Simulation summary

| Compound | Space group | Case | Method | Remark | Result |
|---|---|---|---|---|---|
| Si$_{0.5}$Ge$_{0.5}$(100) slab with one Si-bound OH and one Ge-bound H per dimer, alternating between the two sides of the row | - | O atom (bonded to 2 Si of the surface; accepting an H bond from O) of reacted H2O2 (split into O (on Si), OH (on Si) and H2O (with OH from the slab, with no bond to the surface)), adsorbed at an areal density of 0.82/nm² | HSE06 ΔSCF on r2SCAN+rVV10 geometries | not checked against measurements; one random arrangement of the alloy; other products may be lower | ΔBE(O 1s) vs. O bonded to H and O in H$_{2}$O$_{2}$(g) -5.12 eV |
| Si(111) whose top-layer Si atoms each carry one H | - | etch step (*Si)GeI3 + HF(g) → *SiH + GeI3F(g) (HF breaking the last Ge-Si back bond), surface unit cell of 1.15 nm² | RPBE//r2SCAN+rVV10 | r2SCAN+rVV10 missed its lab check on barriers | ΔE‡ relative to the adsorbed state 2.18 eV; E$_{TS}$ relative to the separated reactants 2.13 eV; reverse barrier height referenced to the adsorbed products 2.46 eV |
| monoclinic hafnium oxide | - | Os$_{Hf}$, spin magnetic moments of 1 and 0 μB in charge states -1 and -2, respectively | r2SCAN + one-dimensional multiphonon theory with HSE06 coupling | the carrier changes its orbital on the way; such values missed their lab check badly, and real capture can be far faster | electron-capture cross section of the -1 charge state at 300 K, direct multiphonon process 8.5e-17 cm² |
| Al$_{0.75}$Sc$_{0.25}$N (wurtzite), Ge content 18.8% of cation sites, compensating cation vacancies 6.25% of cation sites | - | zero stress, single Al$_{24}$Sc$_{12}$Ge$_{9}$N$_{48}$ SQS, lowest-energy unconstrained switching path found, 48 f.u. reversed | DFT (PBEsol) | not checked against measurements | activation barrier for ferroelectric switching 49.8 meV per formula unit |
| bare Ru(0001) | - | surface Ru atom (bonded to 9 Ru, and to N of the adsorbate; 0.1 Å above the adsorbate-free surface's top heavy atom) beside intact adsorbed SiMe3(NMe2), coverage 0.99 per nm² | r2SCAN ΔSCF on r2SCAN+rVV10 geometries | its lab check passed, but had no case like this | Ru 3d5/2 core-level binding energy relative to E$_{F}$ (calibrated against one experimental peak) 279.75 eV; ruthenium 3d5/2 core-electron binding energy shift (ΔCEBE) from the same level in the substrate -0.25 eV; initial-state component of the Ru 3d5/2 binding energy shift with respect to the substrate line -0.20 eV; Ru 3d5/2 final-state shift vs. the substrate line -0.05 eV |
| titanium nitride | Fm$\bar{3}$m | freestanding 1.2 nm (110) film, thickness 8 ML, temperature 300 K, current direction [001] | PBEsol on rescaled r2SCAN geometries | not checked against measurements | ballistic conductance normalised to width 15.5 G₀/nm; area-specific ballistic conductance G$_{bal}$/A 1.01 ×10¹⁵ S/m²; specific ballistic conductance (G/A) divided by its bulk value 0.893; conductivity relative to bulk at the same constant relaxation time 0.658 |
| polar orthorhombic (Pca21) Hf0.5Zr0.5O2 with Ta on 6.25% of the cation sites and N on 3.12% of the anion sites | - | stress-free, one quasi-random Hf15Zr15Ta2O62N2 cell, lowest unconstrained path found for polarization reversal in 32 formula units | DFT (PBEsol) | not checked against measurements | activation barrier for ferroelectric switching 55.9 meV per formula unit |
| amorphous indium gallium zinc oxide with an atomic ratio of In:Ga:Zn = 3:1:1 | - | O atom (of a hydroxyl; neighbours Ga at 2.15 Å (which has 5 O), In at 2.16 Å (5 O); H at 0.967 Å; 0.97 Å from the defect) at interstitial H (charge +1; as a hydroxyl; nearest metals Ga at 2.6 Å, In at 2.6 Å, In at 2.6 Å, In at 3.0 Å and Zn at 3.2 Å), broadening width 1 eV, energies corrected to reproduce the experimental peak in ZnO | r2SCAN with half a core hole | such values missed their lab check; a learned potential made the glass | onset energy of the oxygen K-edge NEXAFS spectrum at the 0.25 Mb level 532.99 eV; centroid energy of the O K-edge absorption spectrum between 528 and 548 eV 539.64 eV; oxygen K-edge absorption peak energy (1st of 4 peaks) 535.3 eV; photon energy of O K-edge absorption peak 2 of 4 537.3 eV; energy of the 3rd of 4 peaks in the O K-edge XAS spectrum 540.4 eV; energy position of peak 4 of 4 in the O K-edge X-ray absorption near-edge structure 546.3 eV |
| IGZO | P2/m | Li$_{Zn}$–F$_{O}$, Ga and Zn ordered in rows, charge +1, spin 1/2, on the O site with 3 In and 1 Zn at a mean 2.12 Å, about Cs symmetry, nucleus: O with 1 Ga at 1.93 Å and 3 In at 2.20 to 2.29 Å, 2.73 Å from the atom with the most spin, mean of 2 alike | HSE06 hybrid DFT | - | principal component of A(¹⁷O) with the smallest absolute value 4.86 MHz; oxygen-17 hyperfine interaction tensor eigenvalue with the middle absolute value 4.98 MHz; largest-magnitude principal value of the ¹⁷O hyperfine tensor -16.9 MHz; core-polarisation term of the isotropic ¹⁷O HFCC 6.04 MHz |
| wurtzite zinc oxide | P6$_{3}$mc | Hf$_{Zn}$ | DD-RSH-CAM | a further charge may be stable | highest stable charge state 2 e; lowest thermodynamically stable charge state 0.00 e |
| insertion reaction SiH$_{2}$Cl$_{2}$ + SiF$_{2}$ → SiHCl$_{2}$SiHF$_{2}$ in the gas phase | - | - | r2SCAN-D4//ωB97X-D3(BJ) | - | ΔH$_{rxn}$ at 298 K -133.0 kJ mol⁻¹ |
| free-standing (100) slab of polar orthorhombic (Pca21) ZrO$_{2}$ with 2 cation layers | - | top and bottom surfaces each with 2 adsorbed H$_{2}$O per 26 Å² cell, polar direction c | HSE06 on r2SCAN+rVV10 geometries | the same calculation in r2SCAN+rVV10 missed its lab check; rough, as the bare film leaves this phase | adsorption energy per H$_{2}$O relative to the bare film (negative if favorable) -0.973 eV |
| tantalum | Im$\bar{3}$m | Al substituting for Ta at the (112) coherent twin boundary, laterally displaced from the ideal structure | PBEsol on r2SCAN geometries | not checked against measurements; the reference site may not be converged | ΔE$_{seg}$ (site adjacent to the fault plane, nearest position, negative = segregation favored) -0.127 eV |
| dissociative attachment process e + IrI(CO)2 → I⁻ + Ir(CO)2 in the gas phase | - | - | B2GP-PLYP-D3(BJ)//ωB97X-D3(BJ) | not checked against measurements | E$_{th}$ (thermochemical, 0 K) 0.04 eV |
| gaseous SiHF2I | - | name: difluoroiodosilane | ωB97X-D3(BJ) | - | Hirshfeld partial charge on silicon 0.46 e; Hirshfeld partial charge on hydrogen -0.05 e; Hirshfeld charge q(F) per atom -0.19 e; Hirshfeld partial charge on iodine -0.04 e |
| β-nickel monoaluminide | - | vanadium on the aluminum site | RPBE | not checked against measurements | relaxation volume 0.9 Å³; biaxial strain coefficient of the formation energy, (001) plane, tensile strain positive -5 meV/%; dE_f/dε (uniaxial stress ∥ [100], tensile ε > 0) -2 meV/% |
| tricarbonyl(1,3-cyclohexadiene)ruthenium adsorbed on Mo(110), with half a layer of O in threefold hollows (2×1) | - | coverage 0.89 × 10¹⁴ cm⁻², molecular state | r2SCAN+rVV10 | not checked against measurements; at best metastable, as a reacted form is lower in r2SCAN+rVV10 | adsorption energy (negative if bound) -1.69 eV |
| the aqueous equilibrium [Fe(C2H6O7P2)(H2O)5]⁺ ⇌ [Fe(C2H6O7P2)(OH)(H2O)3] + H2O + H⁺ | - | ligand, in any protonation state: 1-hydroxyethane-1,1-diphosphonate | r2SCAN-D4/SMD//B3LYP-D4 with 12 explicit outer waters | the same calculation in ωB97M-V/SMD missed its lab check; the method's mean absolute error on like measurements is 2.6 log units | −log K$_{a}$ at 25 °C 0.6 |
| the gas-phase dissociative ionization e⁻ + FeH → Fe⁺ + H + 2 e⁻ | - | - | ωB97M-V//ωB97X-D3(BJ) | not checked against measurements; unsure, as CCSD(T) disagrees; a ground state's spin is unsure | E$_{th}$ (thermochemical, 0 K) 10.13 eV |
| gas-phase reaction Hf(OMe)3(OtBu) → Hf(OMe)3 + OtBu | - | - | a collision-limit estimate on ωB97M(2)//PBE0-D3(BJ) | not checked against measurements | upper-limit estimate of log10(k$_{∞}$ / s⁻¹) at T = 200 °C -33.8; upper-limit estimate of log10(k$_{∞}$ / s⁻¹) at T = 300 °C -24.1; upper-limit estimate of log10(k$_{∞}$ / s⁻¹) at T = 400 °C -17.3 |
| splitting of chemisorbed SiCl$_{2}$F into adsorbed SiClF and a chlorine adatom on Si-terminated MoSi$_{2}$(112) with the tetragonal structure | - | - | optB88-vdW//rev-vdW-DF2 | the same calculation in rev-vdW-DF2 missed its lab check; the saddle has no imaginary mode on a rigid slab | transition-state energy relative to the adsorbed reactant 0.27 eV |
| reaction TiCpCl2* + AlH(CH3)2Cl* → TiHCpCl2* + Al(CH3)2Cl* on Al-terminated Al3Ti(110) | - | - | harmonic transition-state theory on RPBE//rev-vdW-DF2 | a much lower path may exist | log10 of the forward rate coefficient in s⁻¹ per surface site at 200 °C, for unit coverages of the reactants 0.4; log10 of the forward rate coefficient in s⁻¹ per surface site at 300 °C, for unit coverages of the reactants 2.6; log10 of the forward rate coefficient in s⁻¹ per surface site at 400 °C, for unit coverages of the reactants 4.1 |
| an O vacancy with added 2 F near the interface of amorphous Al2O3 on amorphous InGaZnO4 | - | 2.5 Å into the amorphous InGaZnO4 from interface 2 | HISS | one site in one model; a nearby site is lower; a lower state of another sort isn't counted; a lower structure may be missing; not checked against measurements | reaction energy of passivation with F$_{2}$ as the atomic reservoir, E$_{F}$ at midgap of amorphous InGaZnO$_{4}$ (negative if exothermic) -5.54 eV; energy change on passivating with 2 HF and liberating H$_{2}$ (negative if exothermic), E$_{F}$ at mid-gap of amorphous InGaZnO$_{4}$ 0.54 eV |
| a shorted capacitor of polar (Pca21) Hf0.5Zr0.5O2 (001) between Si-ended CoSi2(001) electrodes | - | 16 cation planes thick, ordered alloy, fluorite-type CoSi2 strained to fit the film, abrupt single-domain model, polarization counted from cubic fluorite, planes counted from the interface that the polarization points away from | r2SCAN+rVV10 | not checked against measurements; the electrode is strained by up to 5.1% | local density of states at the Fermi energy in cation plane 7 6.2e-09 per eV per cation; local density of states at the Fermi energy in cation plane 8 1.1e-09 per eV per cation; local density of states at the Fermi energy in cation plane 9 1.6e-09 per eV per cation; local density of states at the Fermi energy in cation plane 10 1.3e-08 per eV per cation; local density of states at the Fermi energy in cation plane 11 1.3e-07 per eV per cation; local density of states at the Fermi energy in cation plane 12 1.7e-06 per eV per cation |